Computed values

r2SCAN shifted to the HSE06 gap gives KNaReH9 in Pnma an index of refraction along a at a wavelength of 589 nm of 1.79, a refractive index nb at 589 nm of 1.78 and an index of refraction for c-polarized light (589 nm) of 1.79.
r2SCAN+rVV10 shifted to the HSE06 gap predicts that C12H14ClNO2S in P-1, #2 has a principal refractive index at 589 nm (45° from b) of 1.55, a n(589 nm) at 52° from the a axis of 1.82 and a n(589 nm) at 39° from the a axis of 2.05.
r2SCAN shifted to the HSE06 gap gives Ac2PaPuN6 in P2_1/c, #14 a n(589 nm) at 10° from the a axis of 3.61, a refractive index nb at 589 nm of 3.62 and an index of refraction at 589 nm almost perpendicular to the ab-plane of 3.67.
r2SCAN shifted to the HSE06 gap predicts that CsRuP2O7 in C2 has an index of refraction for c-polarized light (589 nm) of 1.58, a refractive index nb at 589 nm of 1.73 and an index of refraction along a at a wavelength of 589 nm of 1.75.
r2SCAN shifted to the HSE06 gap predicts that SrRuO3 in P6_3mc, #186 has an ordinary refractive index at 589 nm of 2.25 and an index of refraction for c-polarized light (589 nm) of 3.77.
r2SCAN+U+rVV10 shifted to the HSE06 gap predicts that VO(H2PO2)2·H2O in C2/c, #15 has a n(589 nm) at 28° from c of 1.65, a n(589 nm) at 60° from the a axis of 1.70 and a refractive index nb at 589 nm of 1.80.
Experimentally, HfO2 (phase not stated) has a refractive index of 1.95 (infrared). r2SCAN shifted to the HSE06 gap gives anatase HfO2 an ordinary refractive index at 589 nm of 1.95 and an index of refraction for c-polarized light (589 nm) of 1.94.
r2SCAN+rVV10 shifted to the HSE06 gap predicts that TlCuRhCl6 in C2, #5 has an index of refraction along a at a wavelength of 589 nm of 2.36, a refractive index nb at 589 nm of 2.67 and an index of refraction for c-polarized light (589 nm) of 2.86.
r2SCAN shifted to the HSE06 gap gives LiBr·H2O in Cmcm an index of refraction along a at a wavelength of 589 nm of 1.73, a refractive index nb at 589 nm of 1.70 and an index of refraction for c-polarized light (589 nm) of 1.71.
r2SCAN+U+rVV10 shifted to the HSE06 gap predicts that FrFe2Cl6 in C2, #5 has a n(589 nm) at 17° from the a axis of 1.77, a n(589 nm) at 27° from c of 1.81 and a refractive index nb at 589 nm of 1.82.
r2SCAN+rVV10 shifted to the HSE06 gap gives Na4Cd3Se5 in Pnma, #62 an index of refraction along a at a wavelength of 589 nm of 2.61, a refractive index nb at 589 nm of 2.61 and an index of refraction for c-polarized light (589 nm) of 2.58.
r2SCAN+rVV10 shifted to the HSE06 gap gives Mg(ClO3)2·6H2O in P2_1/c, #14 a n(589 nm) at 9° from c of 1.46, a refractive index nb at 589 nm of 1.57 and an index of refraction at 589 nm approximately perpendicular to the bc-plane of 1.57.
r2SCAN shifted to the HSE06 gap gives BaMnRhO6 in P312, #149 an ordinary refractive index at 589 nm of 2.76 and an index of refraction for c-polarized light (589 nm) of 3.09.
Experimentally, Mg2[B2O4(OH)](OH) (P21/c) has a refractive index of 1.649 (szaibelyite, at 589 nm, single value). r2SCAN shifted to the HSE06 gap predicts that ascharite (Mg2[B2O4(OH)](OH)) has a n(589 nm) at 3° from the a axis of 1.57, a refractive index nb at 589 nm of 1.63 and an index of refraction at 589 nm almost perpendicular to the ab-plane of 1.64.
r2SCAN+rVV10 shifted to the HSE06 gap gives C10H15Cl2CrO in P-1, #2 a principal refractive index at 589 nm (14° from b) of 1.81, a n(589 nm) at 32° from c of 1.84 and a n(589 nm) at 32° from the a axis of 1.90.
r2SCAN+rVV10 shifted to the HSE06 gap predicts that (NH3OH)2SiF6·2H2O in C2/c, #15 has a n(589 nm) at 64° from c of 1.43, a n(589 nm) at 25° from the a axis of 1.45 and a refractive index nb at 589 nm of 1.47.
r2SCAN shifted to the HSE06 gap gives SrZnOS in P2_12_12_1, #19 an index of refraction along a at a wavelength of 589 nm of 2.08, a refractive index nb at 589 nm of 2.18 and an index of refraction for c-polarized light (589 nm) of 2.08.
r2SCAN+rVV10 shifted to the HSE06 gap predicts that Rb2AgBaCl5 in Cmc2_1, #36 has an index of refraction along a at a wavelength of 589 nm of 1.72, a refractive index nb at 589 nm of 1.70 and an index of refraction for c-polarized light (589 nm) of 1.70.
r2SCAN shifted to the HSE06 gap gives CaZnTeO5 in C2/c, #15 a n(589 nm) at 9° from c of 1.85, an index of refraction at 589 nm approximately perpendicular to the bc-plane of 1.89 and a refractive index nb at 589 nm of 1.89.
r2SCAN+rVV10 shifted to the HSE06 gap gives Ba4BiSbO in Cmcm an index of refraction along a at a wavelength of 589 nm of 3.41, a refractive index nb at 589 nm of 3.96 and an index of refraction for c-polarized light (589 nm) of 3.39.
r2SCAN shifted to the HSE06 gap predicts that YNb3(PO4)6 in R3, #146 has an ordinary refractive index at 589 nm of 1.81 and an index of refraction for c-polarized light (589 nm) of 1.80.
r2SCAN shifted to the HSE06 gap predicts that Tl5SbO5 in Cmc21 has an index of refraction along a at a wavelength of 589 nm of 2.80, a refractive index nb at 589 nm of 2.84 and an index of refraction for c-polarized light (589 nm) of 2.77.
r2SCAN shifted to the HSE06 gap predicts that RaY2F8 in C2/m has a n(589 nm) at 39° from c of 1.55, a n(589 nm) at 31° from the a axis of 1.56 and a refractive index nb at 589 nm of 1.57.
r2SCAN shifted to the HSE06 gap predicts that Na4SeO5 in I4, #79 has an ordinary refractive index at 589 nm of 1.75 and an index of refraction for c-polarized light (589 nm) of 1.61.